{"formula": "initially bare Cu(111), then modified (added Br: 13.7 per nm²)", "case": "recoil ejection of CuBr from the surface, kick along the outward normal to the group CuBr as a whole with ligands that it shared with its neighbours, which has 3 Cu-Br and 1 Br-Cu bonds to the surface and whose Cu lies 1.39 Å below the highest atom, 0.66 nm² cell at 0 K", "xc": "r²SCAN", "avg. Bader charge (bonded Cu neighbors, pre-kick) [e]": 0.60}